Calculated properties

- low-density amorphous structure of InGaZnO4 at 5.53 grams per cubic centimetre, H atom (neighbours Zn at 1.61 Å (which has 3 O), In at 2.13 Å (4 O); nearest O at 2.50 and 2.81 Å) at an O vacancy with one H 2.6 Å away (charge 0; as H on metal; the missing O was bonded to 1 Ga and 3 Zn; the metals nearest to the vacant site are Ga at 2.0 Å, Zn at 2.3 Å, Zn at 2.6 Å, Zn at 2.8 Å and Zn at 3.3 Å): HSE06 on r²SCAN geometries (remark: not checked against measurements; a learned potential made the glass; the structure isn't a minimum in HSE06; it may ionize in a larger cell; this form is never the stable one in HSE06) isotropic ¹H HFCC 18.7 MHz, ¹H hyperfine interaction along the principal axis of weakest coupling 17.1 MHz, ¹H HFCC (intermediate-magnitude principal component) 17.2 MHz, principal ¹H hyperfine coupling constant of greatest magnitude 21.9 MHz